## monoclinic TlFeSe$_{2}$ (C2/m), (1 0 0) face, 5.1 Å thin film
HSE06 results
remark: doubtful
calculated band-gap energy: 0.24 eV
experimental value: bulk TlFeSe2 (C2/m): band gap 0.68 eV (electrical conductivity vs temperature)

## MnPd2Pt2Zn3 (Pmmm)
PBEsol results
enthalpy of mixing ΔH$_{mix}$ from the Pmmm end members MnPd$_{4}$Zn$_{3}$ and MnPt$_{4}$Zn$_{3}$: -2.817 meV atom⁻¹
VRH Poisson's ratio: 0.328
longitudinal wave velocity of the polycrystalline aggregate: 4.668 km/s
S-wave velocity of the polycrystalline material: 2.363 km/s
Debye temperature from elastic wave velocities: 327.5 K

## tetragonal Pd$_{5}$Ag$_{4}$ (I4/mmm), (1 0 0) face, 16.8 Å thin film
EAM (force field) results
specific surface energy: 1.47 J/m²

## orthorhombic VWAsP (Pmn2$_{1}$), (0 1 0) face, 17.1 Å thin film
LDA results
remark: doubtful: it includes the strain energy of another functional's geometry
specific surface energy: 2.44 J/m²